r2SCAN on r2SCAN+rVV10 geometries gives the reaction Si-N + H2 → Si-H + H-N of one molecule with one Si-N bond in amorphous Si3N4 (at one 1.75 Å bond picked as typical, with the attacked Si bonded to 4 N, and the leaving N to 3 Si at angles of 113° and 123° to the bond) (remark: barely checked against measurements; a learned potential made the glass; probably about 0.2 eV too low, to judge by coupled cluster on molecules; the attacked bond doesn't fully break) an energy of the transition state with respect to the separated reactants (free molecule and glass) of 2.54 eV and an ETS − E(lowest state of the molecule beside the bond) of 1.46 eV.
B2GP-PLYP-D3(BJ)//ωB97X-D3(BJ) gives the gas-phase dissociative ionization e⁻ + Zr(tBu)Cl3 → ZrCl3⁺ + tBu + 2 e⁻ (remark: not checked against measurements) a thermodynamic threshold energy at 0 K of 10.57 eV.
PBE0-D3(BJ)/SMD//B3LYP-D4 with no outer waters and a literature proton hydration energy predicts that the aqueous equilibrium [Co(OH)2(H2O)4]⁺ ⇌ [Co(OH)3(H2O)3] + H⁺ (remark: the same calculation in ωB97M-V/SMD missed its lab check; the method's mean absolute error on like measurements is 4.1 log units) has a pK_a at 25 °C of 7.3.
PBE0-D3(BJ)/SMD//B3LYP-D4 predicts that F⁻ attack on a Si(OH)3-OSiF3 cluster representing SiO2 with Si–O bond rupture in aqueous medium (3 further explicit waters, etchant at 1 mol/L, associative path) (remark: this method missed its lab check) has a G_rel of the reactant complex (RC) at 25 °C, with the infinitely separated reactants set to zero of 0.2 kJ/mol, a free energy of the Si–F bond-forming transition state TS1 relative to the isolated reactants at 25 °C of 29.8 kJ/mol, a relative Gibbs energy of the intermediate adduct (25 °C, separated reactants taken as zero) of 5.1 kJ/mol, a ΔG‡(TS2) with respect to the separated reactants for Si–O bond scission at 25 °C of 28.0 kJ/mol and a G(product complex) − G(separated reactants) at 25 °C of -15.8 kJ/mol.
r2SCAN ΔSCF on r2SCAN+rVV10 geometries gives an F atom (in F3Si; bonded to Si, and to Hf of the surface) of reacted SiF4 (split into F3Si (on Hf and O) and F (on Hf)) on bare monoclinic HfO2(-111) (coverage 0.76 per nm²) (remark: not checked against measurements; other products may be lower) a F 1s core-level shift (CLS) from the line of F bound to Si in gas-phase SiF4 of -1.52 eV, an initial-state term of ΔEB(F 1s) relative to F attached to Si in SiF4 gas of 0.41 eV and a core-hole screening part of the F 1s CLS relative to F bonded to Si in an isolated SiF4 molecule of -1.93 eV.
r2SCAN gives slip by 1/2[110] on (001) in NbC in Fm-3m a length of the slip vector, b of 3.169 Å.
rev-vdW-DF2//PBE0-D3(BJ) gives the gas-phase reaction RuOF2 → RuF2 + O (remark: not checked against measurements; a ground state's spin is unsure; spin-orbit coupling is treated only roughly) a molar reaction enthalpy at 298 K of 536.9 kJ/mol.
r2SCAN ΔSCF on r2SCAN+rVV10 geometries gives a surface Ni atom (bonded to 4 Si, and to I of the adsorbate; level with the adsorbate-free surface's top heavy atom; one of 4 alike) beside reacted SiI4 (split into I2Si (on Ni and Si) and 2 × I (on Ni and Si)) on bare Pnma-NiSi(010) (shortest cell edge along b) (coverage 0.89 per nm²) (remark: its lab check passed, but had no case like this; the thin slab distorts; the surface is metastable, as it has a lower form; other products may be lower) a XPS chemical shift of Ni 2p3/2 from the substrate component of -0.88 eV, an initial-state component of the Ni 2p3/2 binding energy shift with respect to the substrate line of -0.85 eV and a Ni 2p3/2 core-level shift from the substrate line (final-state part only) of -0.03 eV.